DFT results

According to r2SCAN on r2SCAN+rVV10 geometries, a surface Mo atom (bonded to 10 Mo, and to 2 C of the adsorbate; level with the adsorbate-free surface's top heavy atom) beside intact adsorbed hexafluorobutadiene on bare Mo(110) slab (coverage 0.89 per nm²) (remark: at best metastable, as a reacted form is lower) has a Bader charge of Mo (ground state) of 0.29 e and a Bader charge of Mo (with the core hole, counting its charge) of -0.18 e.